Simulation summary

Task: estimate the r2SCAN+rVV10 result for cubic ZrN (100) on TaN (11-20) (P-62m).
Answer: d_min (film–substrate) 2.14 Å